Compound  Space group  Theory  Conduction-band effective mass [m₀]
magnesium cadmium telluride (MgCd3Te4)  P-43m  GGA-PBEsol  0.09